crystal	symmetry	theory	excess enthalpy over a mechanical mixture of Pm3̄m VRu and Pm3̄m TiRu [meV/atom]
Ti-V-Ru compound TiVRu₂	Fm3̄m	PET-OMAD-S (machine-learned potential)	12.34